DFT results

Calculations on ZrCuGe2 [P4/nmm] with phonons alone in r2SCAN, at 300 K yield a mean free path of electrons at 300 K in r2SCAN, with any correction for spin-orbit coupling of 6.7 nm and a phonon-limited resistivity at 300 K in r2SCAN, with any correction for spin-orbit coupling of 23.84 μΩ cm.
With r²SCAN, we obtain for HfNTi2 [#12] a density of 7.93 g/cm³, an energy above competing phases of 80 meV/atom, a cohesive energy of 6.17 eV/atom and a states at Fermi level of 0.53 per eV per atom.